DFT results

With r²SCAN, we obtain for TiNb$_{4}$VN$_{6}$ in Pmm2 an a-axis length of 3.051 Å, a lattice constant b of 4.347 Å, a c of 9.270 Å, a ρ of 7.490 g/cc, an average nearest-neighbor distance of 2.138 Å and a shortest V nearest-neighbour distance of 2.080 Å.
With GGA-PBE, we obtain for ordered SnZr$_{0.5}$Ti$_{0.5}$O$_{3}$ in Pmm2 (under uniaxial strain of +3% in the [001] direction) an a-axis length of 3.929 Å, a lattice constant b of 7.794 Å, a c of 4.800 Å, a ρ of 5.337 g/cc, an average nearest-neighbor distance of 2.003 Å and a shortest Ti nearest-neighbour distance of 1.714 Å.
Calculations on W$_{2}$MoNbSe$_{8}$ in P3m1 (at a pressure of 4 GPa) with rev-vdW-DF2 yield an a-axis length of 3.294 Å, a c of 24.86 Å, a ρ of 8.444 g/cc and an average nearest-neighbor distance of 2.543 Å.
With rev-vdW-DF2, we obtain for ordered W$_{0.25}$Mo$_{0.75}$Te$_{2}$ in Pmm2 (under uniaxial strain of +1% in the [100] direction) an a-axis length of 3.570 Å, a lattice constant b of 14.04 Å, a c of 6.110 Å, a ρ of 8.090 g/cc, an average nearest-neighbor distance of 2.730 Å and a shortest Te nearest-neighbour distance of 2.729 Å.